formula, symmetry, system, method, remark, result
wolframite-type scandium orthotantalate, P2/c, "substitutional chromium on the scandium site, sublattice concentration 1/4", HSE06, -, calculated widest gap in the density of states around EF 4.466 eV; calculated occupied-unoccupied gap 4.466 eV; net spin magnetisation per cell 3 μ_B; max. atomic spin moment ms 2.632 μ_B
BaVS₂O₈, R-3, "substitutional chromium on the vanadium site, sublattice concentration 1/4", r2SCAN+rVV10, -, substitutional energy 1.26 eV
V₇Rh, I4/mmm, -, r2SCAN+SOC, -, D(E) averaged from about 0.2 eV below to about 0.2 eV above EF 0.856 states/eV per atom
ScHfAg, Pnma, -, WC, doubtful: it includes the strain energy of another functional's geometry, E_f -0.13 eV per atom
silver difluoride (AgF₂), I4/mcm, "(100) facet, thickness t = 8.3 Å", HSE06, doubtful: it includes the strain energy of another functional's geometry, surface energy γ 0.17 J m-2
MgZr₃Ni₈, Cm, "neutral magnesium-on-zirconium antisite (next to 1 Mg, 12 Ni and 3 Zr), 36-atom simulation cell", PBEsol, doubtful: it relaxed to a cell whose proportions differ from the given one's by over 8%, D(E) averaged from about 0.4 eV below to about 0.4 eV above EF 0.813 states/eV per atom
PbSn3Se4, Cmmm, "P substituting for Se (next to 1 Pb and 5 Sn), 1 in 16", r2SCAN, -, cell length a 8.469 angstrom; cell parameter along the b axis 12.08 angstrom; c 4.287 angstrom; avg. dopant–NN distance (6 neighbors) 2.864 angstrom; relative change in volume per atom -1.523 %
Ca₃PtNi₈, R-3m, "substitutional barium on the calcium site (20-fold site), sublattice concentration 1/9", r2SCAN, -, substitutional energy 1.33 eV
CaP₄, P2₁/c, "neutral vacant phosphorus site (4-fold site), 30-atom simulation cell", PBEsol, "doubtful: the moment doesn't fit the electron count, so bands are partly filled on this k-mesh", calculated occupied-unoccupied gap 0.000 eV
Na2H6PtO6, P-3, "Sr substituting for Na, 25% Sr", LDA, -, net spin magnetisation per cell 1 μ_B; max. atomic spin moment ms 0.455 μ_B
Mg₃Gd, Fm-3m, -, r2SCAN, not the ground state, D(E) averaged from about 0.4 eV below to about 0.4 eV above EF 0.443 states/eV per atom; spin polarization near EF 5.22 %; max. atomic spin moment ms 7.309 μ_B
SrMoF₆, I4/m, -, AM05, doubtful: it includes the strain energy of another functional's geometry, E_f -3.05 eV per atom
Zr₃MoAl₂N₂, P3m1, "(11-20) facet, thickness t = 6.4 Å", r2SCAN+D3(BJ)-ATM, -, D(E) averaged from about 0.2 eV below to about 0.2 eV above EF 0.579 states/eV per atom
LaNiO3, R-3c, "Hf substituting for Ni, 25% Hf", HSE06, -, D(E) averaged from about 0.4 eV below to about 0.4 eV above EF 0.000 states/eV per atom; net spin magnetisation per cell 4 μ_B; max. atomic spin moment ms 1.674 μ_B
MnAu₅In, P4/mmm, "neutral vacant indium site, pure-element reservoirs, 28-atom supercell", r2SCAN, -, E_form 1.56 eV
TaSn, P2₁3, "(001) facet, thickness t = 8.1 Å", HSE03, -, D(E) averaged from about 0.2 eV below to about 0.2 eV above EF 0.429 states/eV per atom
WRu₃, I4/mmm, "(100) facet, thickness t = 3.8 Å", AM05, -, work function φ 4.21 eV
Ni9InSb2, P4/mmm, -, r2SCAN, -, D(E) averaged from about 0.4 eV below to about 0.4 eV above EF 0.649 states/eV per atom
Ni₆AuZn₅, P2/m, -, PBEsol, -, Debye temperature from elastic constants 362.2 K
NaAcPb₂S₄, I4/mmm, "(100) facet, thickness t = 14.8 Å", HSEsol, -, calculated min. direct gap 1.581 eV
Ti₄CoAl₃, Cm, -, HSE03, -, D(E) averaged from about 0.4 eV below to about 0.4 eV above EF 0.654 states/eV per atom
Li₃AlGa₂O₆, Cm, -, r2SCAN+D3(BJ), -, volume 10.3 A^3/atom
In4GaP2As3, C2, "(100) surface, 9.3 Å film", HISS, doubtful: it includes the strain energy of another functional's geometry, surface energy γ 1.02 J m-2
TaCo₄Al₃, I4/mmm, "substitutional zinc on the aluminum site (site 2 of 2), sublattice concentration 1/12", HSE06, doubtful, spin polarization near EF -21.14 %; net spin magnetisation per cell 11.37 μ_B
SnCoGe, F-43m, "(110) surface, 10.4 Å film", HSEsol, doubtful: it includes the strain energy of another functional's geometry, surface energy γ 1.27 J m-2
Ta₃V₃RhNi, R3, -, r2SCAN, -, E_f -0.22 eV per atom
Sn2InSbTe5, Cmc21, "sheet, 2 layers", HSE06, -, E_vac − E_VBM 4.76 eV
Rh₂CoAl, Fm-3m, "(110) facet, thickness t = 8.3 Å", LDA, doubtful: it includes the strain energy of another functional's geometry, surface energy γ 2.32 J m-2
Cd5S2Se2Te, Cm, -, Stillinger-Weber (force field), -, isotropic shear modulus μ (Hill approximation) 31.29 GPa; Hill Young's modulus EH 78.58 GPa; Voigt-Reuss-Hill Poisson ratio ν_VRH 0.256; aggregate compressional wave velocity VP 4.172 km s⁻¹; polycrystalline transverse sound velocity 2.390 km s⁻¹; Debye temperature from elastic constants 261.4 K
cubic perovskite strontium ferrate(IV), Pm-3m, "substitutional gallium on the iron site, sublattice concentration 1/7", PBEsol, -, substitutional energy -0.43 eV
CaRh₂Ge₂, I4/mmm, "neutral vacant germanium site, 25-atom simulation cell", r2SCAN+SOC, -, D(E) averaged from about 0.4 eV below to about 0.4 eV above EF 0.406 states/eV per atom
Fr₂TlTaO₄, Imm2, "neutral vacant oxygen site (5-fold site), 32-atom simulation cell", HSE06, -, calculated widest gap in the density of states around EF 2.346 eV; calculated occupied-unoccupied gap 2.191 eV